Computed values

r2SCAN+rVV10 run on In2Cd2Te5 (space group P21, no. 4) finished: bulk modulus = 29 GPa
r2SCAN run on AuV3C2 (space group P-3m1, no. 164) finished: bulk modulus = 221 GPa